According to optB88-vdW//rev-vdW-DF2, the reaction Rh(CH2CHCHCH2)(Cp)* → Rh(CH2CHCCH2)(Cp)* + H* on Rh(211) precovered with 7.3 CO per nm² (1.78 nm² cell) (remark: the same calculation in rev-vdW-DF2 missed its lab check on clean surfaces' barriers; it binds differently on the clean surface) has a transition-state energy relative to that on the clean surface, both referenced to the gas phase of 0.38 eV. According to rev-vdW-DF2, the reaction SiH<sub>4</sub>* → SiH<sub>3</sub>* + H* on Si-terminated tetragonal MoSi<sub>2</sub>(112) precovered with 2.4 (CH<sub>3</sub>)<sub>3</sub>CN per nm² (slab area 1.65 × 10⁻¹⁴ cm² per cell) (remark: this method missed its lab check on clean surfaces' barriers; the clean surface's cell may differ in width) has a transition-state energy relative to that on the clean surface, both referenced to the gas phase of 0.51 eV. At the r2SCAN+rVV10//rev-vdW-DF2 level, the loss of one N atom from adsorbed N<sub>2</sub>O to the Ru(0001) surface, leaving NO* and N*, at a CH<sub>2</sub>CHCHCH<sub>2</sub> precoverage of 2.0 per nm² (slab area 1.02 × 10⁻¹⁴ cm² per cell) (remark: the same calculation in rev-vdW-DF2 missed its lab check on clean surfaces' barriers; the clean surface's value is doubtful) shows a transition-state energy relative to that on the clean surface, both referenced to the gas phase of -0.15 eV. At the RPBE//rev-vdW-DF2 level, the surface reaction Al(C<sub>2</sub>H<sub>5</sub>)<sub>3</sub>(a) → Al(C<sub>2</sub>H<sub>5</sub>)<sub>2</sub>(a) + C<sub>2</sub>H<sub>5</sub>(a) on Al-terminated Al<sub>3</sub>Ta(110) with Cl preadsorbed at 7.2 atoms nm⁻² (slab area 1.4 × 10⁻¹⁴ cm² per cell) (remark: the barrier may be far too high, as the path may not begin at the reactant's lowest pose; the surface itself rearranges; counts from the reactant's rearranged layer; the top may be too high, as its layer is in a higher form than the reactant's; may include a further rebuilding of the surface; it binds differently on the clean surface; the clean surface's value is doubtful) shows a transition-state energy relative to that on the clean surface, both referenced to the gas phase of 0.87 eV.